Lu4Ir7Ge6 (space group Im-3m) / PBEsol+SOC / superconducting transition temperature for μ* = 0.10: 0.00 K / superconducting transition temperature for μ* = 0.16: 0.00 K
ZnTa2O6 (space group Pbcn) / DFT-r2SCAN / maximum phonon wavenumber: 890 1/cm / mean vibrational frequency: 362 1/cm / Debye temperature Θ<sub>D</sub> based on the mean phonon frequency ⟨ω⟩: 695 K / maximum phonon gap: 15 1/cm / energy of zero-point lattice vibrations: 67.4 meV per atom / c<sub>v</sub> at 298 K: 0.325 J g⁻¹ K⁻¹
hexagonal SnMgCa (space group P-62m) / DFT-r2SCAN / rms vibrational amplitude of calcium along a single axis at T = 298 K: 0.104 Å / rms vibrational amplitude of magnesium along a single axis at T = 298 K: 0.109 Å / rms vibrational amplitude of tin along a single axis at T = 298 K: 0.092 Å
tetragonal ZrHf<sub>7</sub>O<sub>16</sub> (space group I-4m2) / DFT-r2SCAN / F<sub>vib</sub>(50 K): 67 meV per atom / F<sub>vib</sub>(100 K): 65 meV per atom / F<sub>vib</sub>(200 K): 54 meV per atom / F<sub>vib</sub>(298 K): 37 meV per atom / F<sub>vib</sub>(600 K): -53 meV per atom / F<sub>vib</sub>(1000 K): -227 meV per atom
rhombohedral Al<sub>4</sub>CdP<sub>4</sub>Se (space group R3m), free holes / HSE06+SOC / thermoelectric power at 600 K and a carrier density of 1e+18 cm⁻³: 555 μV K⁻¹ / thermoelectric power at 600 K and a carrier density of 1e+19 cm⁻³: 358 μV K⁻¹ / thermoelectric power at 600 K and a carrier density of 1e+20 cm⁻³: 180 μV K⁻¹ / thermoelectric power at 600 K and a carrier density of 1e+21 cm⁻³: 92 μV K⁻¹
orthorhombic RhYB<sub>4</sub> (space group Pbam) / DFT-r2SCAN / Y-projected ⟨ω<sub>ph</sub>⟩: 184 1/cm / Rh-projected ⟨ω<sub>ph</sub>⟩: 190 1/cm / B-projected ⟨ω<sub>ph</sub>⟩: 581 1/cm
triclinic AuY<sub>3</sub>O<sub>6</sub> (space group P-1), temp. 300 K / DFT-r2SCAN / lattice thermal conductivity κ<sub>L</sub> in the a direction: 9.8 W m-1 K-1 / LTC along the b-axis: 11 W m-1 K-1 / κ<sub>ph</sub> ∥ c: 7.4 W m-1 K-1
orthorhombic Sc<sub>2</sub>TeS<sub>2</sub> (space group Immm) / r²SCAN+rVV10 / c<sub>v</sub> at 298 K: 0.406 J g⁻¹ K⁻¹
rock-salt HfC (space group Fm-3m), at 600 K / DFT-r2SCAN / median phonon mean free path for heat conduction: 44 nm / median phonon group velocity (heat-carrying modes): 2.4 km s⁻¹ / median lifetime of the phonons responsible for heat conduction: 16 ps
tetragonal In<sub>3</sub>AgAs<sub>2</sub>S<sub>2</sub> (space group P-4m2), CB electrons / r²SCAN+SOC (remark: The undoped crystal's own electrons and holes change the coefficient by 10 μV/K or more up to 10¹⁸ per cm³ at 600 K and up to 10¹⁹ at 900 K, and the second set's often at heavier doping and lower temperature too. Those values hang on the gap, and on giving electrons and holes the same relaxation time. r2SCAN usually makes a gap too narrow. HSE06 gives these bands a gap of 0.66 eV) / highest power factor normalised by the relaxation time at 600 K with a Seebeck coefficient of magnitude no less than 100 microvolts per K: 2.2 ×10¹⁰ W/(m K² s) / highest power factor normalised by the relaxation time at 900 K with a Seebeck coefficient of magnitude no less than 100 microvolts per K: 4.4 ×10¹⁰ W/(m K² s)
half-Heusler NbRuSb (space group F-43m) / DFT-r2SCAN / largest linear electro-optic coefficient: 2.29 pm/V / largest product of the cubed refractive index and the Pockels coefficient: 207 pm/V / highest n³r normalized by the relative permittivity in the field direction: 5.92 pm/V / refractive index n: 4.485
Heusler AlVFe<sub>2</sub> / DFT-r2SCAN / average on-site harmonic force constant for iron: 244 N/m / average on-site harmonic force constant for vanadium: 226 N/m / average on-site harmonic force constant for aluminum: 221 N/m
rhombohedral ZrMgO<sub>3</sub> (space group R3c) / DFT-r2SCAN (remark: signs depend on the cell's orientation) / linear electro-optic coefficient r<sub>33</sub>: 9.28 pm/V / linear electro-optic coefficient r<sub>22</sub>: -1.78 pm/V / linear electro-optic coefficient r<sub>51</sub>: 1.47 pm/V / linear electro-optic coefficient r<sub>13</sub>: -0.54 pm/V
CuWO3F2 (space group P21/m) / PBEsol+U / high-frequency dielectric constant: 3.98 / phonon contribution to the static permittivity: 9.90 / refractive index n: 1.99 / linear birefringence: 0.226 / sub-gap reflectivity R: 0.110 / high-frequency polarizability α<sub>∞</sub>: 10.7 Å³ per formula unit
langasite-type TaGa<sub>3</sub>Ba<sub>3</sub>Si<sub>2</sub>O<sub>14</sub> / DFT-r2SCAN / square root of the c-axis mean-square displacement (MSD) of Ba at 298 K: 0.087 Å / root mean square atomic displacement (Ba, ⊥ c, 298 K): 0.084 Å / square root of the c-axis mean-square displacement (MSD) of Ga at 298 K: 0.070 Å / root mean square atomic displacement (Ga, ⊥ c, 298 K): 0.074 Å / square root of the c-axis mean-square displacement (MSD) of Ta at 298 K: 0.065 Å / root mean square atomic displacement (Ta, ⊥ c, 298 K): 0.071 Å
monoclinic CdHgO<sub>2</sub> (space group C2/m), temp. 300 K / DFT-r2SCAN / median phonon mean free path for heat conduction: 56 nm / median phonon group velocity (heat-carrying modes): 2.2 km s⁻¹ / median lifetime of the phonons responsible for heat conduction: 27 ps